Simulation summary

compound; space group; case; theory; remark; result
ordered Sn0.125Si0.875C; Cm; -4.5% strain along the [001] axis, no transverse cell relaxation; DFT-LDA; -; CBM effective mass 0.35 m0
tetragonal strontium magnesium tungstate; -; under biaxial strain of -2.4% in the (001) plane; DFT (PBE); doubtful; m_h* (harmonic average over directions) 8.064 m0
La3FeAl2O9; Cmmm; +4.5% biaxial strain in the (001) plane, other dimensions held; DFT-LDA; -; magnetization M 0.28 μB/atom
RuPtInSb; Cm; under biaxial strain of +2.4% in the (001) plane; DFT (PBE); -; "N(E) within ~0.2 eV of E_F 0.501 states/eV per atom; energy difference ΔE with respect to the unstrained lattice 14.93 meV/atom; half-trace of the in-plane stress tensor (compression negative) 4.823 GPa"
InAlO3; R3c; +1% biaxial strain in the (10-10) plane; GW (G0W0@PBEsol); -; theoretical direct band gap 3.766 eV
palmierite-type strontium orthovanadate; -; +2.4% strain along the [0001] axis, no transverse cell relaxation; DFT (PBEsol); -; "softest optical mode frequency at q = 0 (negative if unstable) -79.94 1/cm; average high-frequency dielectric constant 3.872; n_avg (long-wavelength limit, mean over directions) 1.968; birefringence (n_e − n_o) 0.011"
BSb (boron antimonide); -; ultrathin sheet; DFT (PBE); -; electron affinity χ 4.27 eV
BNbC2; R3m; -; revPBE; -; theoretical E_g 0.00 eV
Ga3AlIn2N6; P31m; +1.5% axial strain in the [1-100] direction; PET-OMat-S+D3(BJ) (machine-learned potential); -; volume per atom 12.7 A^3/atom
Ba2ZrPbO6; P4/mmm; +2% uniaxial strain along [001], other dimensions held; DFT (PBEsol); -; theoretical E_g 0.31 eV
SnP2; Pa-3; -; revTPSS; -; theoretical E_g 0.00 eV
Cu2CdTiTe4; I-42m; -; DFT (PBEsol); doubtful: the gap is so narrow that the bands may be inverted; m_h* (harmonic average over directions) 0.414 m0
Pb2TiCrO6; P4/mmm; -; SCAN; doubtful: it includes the strain energy of another functional's geometry; E_f -2.15 eV atom⁻¹
Ba3Si2; P43212; -; DFT (PBEsol); doubtful: it includes the strain energy of another functional's geometry; E_f -0.44 eV atom⁻¹
IrNi5Cu2Al8; Cmmm; +2.4% axial strain in the [100] direction; DFT (PBEsol); -; "N(E) within ~0.4 eV of E_F 0.363 states/eV per atom; energy difference ΔE with respect to the unstrained lattice 1.016 meV/atom; tension-positive uniaxial stress 1.253 GPa"
ordered W0.5Mo0.5Se0.5S0.5Te; P3m1; -0.8% axial strain in the [11-20] direction; DFT-LDA; -; m_h* (harmonic average over directions) 1.140 m0
GeC3O8; C2; -; DFT-LDA; -; m_h* (harmonic average over directions) 2.008 m0
CdSnO2; Imma; -; MACE-MPA-0+D3(BJ) (machine-learned potential); -; volume per atom 17.1 A^3/atom
Cd2Hg3ZnTe6; P3m1; P3m1 order with 30% unlike pairs; PET-OMAD-S (machine-learned potential); -; total energy with respect to the P3m1 configuration with 20% unlike-atom pairs 0.337 meV/atom
PdTaNbS6; -; ultrathin sheet; DFT (PBEsol); -; "lattice constant a 3.229 Å; b lattice parameter 17.99 Å; mean distance to the closest neighbouring atom 2.393 Å; vertical height h between the lowest and highest atoms 3.661 Å; smallest first-neighbour distance of palladium 2.326 Å; longest Pd–X distance (X = first-shell neighbor) 2.335 Å"
Nb2B; I4/mcm; -; DFT-LDA; doubtful: it includes the strain energy of another functional's geometry; E_f -0.48 eV atom⁻¹
ThPt2Ge2; I4/mmm; -; DFT (PBEsol); without LO-TO splitting; highest optical phonon frequency at Γ 265 1/cm
La2NP; R-3m; (0001) in-plane biaxial strain of +1%, no out-of-plane cell relaxation; PW91; doubtful; N(E) within ~0.2 eV of E_F 0.107 states/eV per atom
Gd2CuO4 (gadolinium copper oxide); I4/mmm; under biaxial strain of -1.5% in the (001) plane; DFT (PBE); doubtful; "N(E) within ~0.2 eV of E_F 0.101 states/eV per atom; spin polarization near the Fermi level 6.62 %"